Calculated properties

monoclinic Pd2MgO3 (C2/m), in the unit cell of MgNi2O3 by DFT-PBEsol -> mean density of states in a window of roughly ±0.4 eV centred on EF 0.671 states/eV per atom
Sr3Ta2TiO9 (P-3m1), -2.4% uniaxial strain along [11-20] by SevenNet-l3i5 (machine-learned potential) -> cell volume per atom 13 A^3/atom